reaction Al(C2H5)(acac)* → Al(acac)* + C2H5* on Al/Co-terminated CoAl(110), acac: acetylacetonate by rev-vdW-DF2 (remark: this method missed its lab check; the program warned about an electronic state) -> E_a from the adsorbed reactant 0.77 eV
the reaction Ni(dmap)* → Ni(CH3N(CH3)CH2C(CH3)O)* + H* on Si-terminated NiSi2(111), dmap: 1-dimethylamino-2-propoxide by rev-vdW-DF2 (remark: this method missed its lab check; the barrier may be too low, as DFT didn't follow the whole path) -> E_a from the adsorbed reactant 1.47 eV
process Ti(NH3)I2(a) → Ti(NH2)(HI)I(a) at the N/Ti-terminated TiN(100) surface by optB88-vdW//rev-vdW-DF2 (remark: the same calculation in rev-vdW-DF2 missed its lab check; only an estimate, as no saddle converged; the top lies below the separated reactants or products) -> E_a from the adsorbed reactant 1.04 eV
SiI3 transfer from adsorbed cyclo[CH(SiI3)CHCHCHCH] to the Si-terminated IrSi(011) surface (indexed with b < a < c) to leave adsorbed Cp by RPBE//rev-vdW-DF2 -> E_a from the adsorbed reactant 1.18 eV, saddle-point energy with respect to the gaseous reactant 0.69 eV